compound; system; theory; remark; reaction energy relative to isolated adsorbed species, without coadsorbate interactions [eV]
reaction Si2H6* → 2 SiH3* on Ru/Si-terminated CsCl-type RuSi(110) precovered with 6.2 CO per nm²; A = 0.97 nm²; RPBE//rev-vdW-DF2; "not checked against measurements; an adsorbate has partly split; an adsorbed state may be short-lived; it may split as it lands"; -1.48